Calculated properties

α-cristobalite SiO2(101) with 4.9 single silanols per nm², reaction O-BEt2* + NH3 → O-BEt(NH2)* + C2H6 (co-reactant's ligand exchange; following O-H* + BEt3 → O-BEt2* + C2H6; the grafted B is bonded to one O of the surface), 1.63 nm² cell by r2SCAN+rVV10 (remark: charges from the smooth valence density) => net Bader charge of the reacting O at the TS -1.51 e, net Bader charge of the reacting B at the TS 2.12 e, net Bader charge of the reacting C at the TS -0.57 e, net Bader charge of the reacting N at the TS -1.49 e